First-principles data

| Compound | System | Method | Remark | O 1s binding energy shift without final-state effects, relative to the O average in the defect-free film [eV] | O 1s binding energy shift in the initial-state approximation, relative to the same atom without the defect [eV] |
|---|---|---|---|---|---|
| amorphous In-Zn-O with In:Zn = 5:1 | O atom (bonded to 3 In and 1 Zn; 2.58 Å from the defect) at interstitial H (charge +1; as a hydroxyl; nearest metals In at 2.4 Å, In at 2.6 Å, Zn at 2.8 Å, In at 2.8 Å and In at 2.8 Å) | r2SCAN | not checked against measurements; a learned potential made the glass; without the cell's charged background, about 0.2 eV higher per unit of positive charge; with the core hole its sign may differ | 0.39 | 0.23 |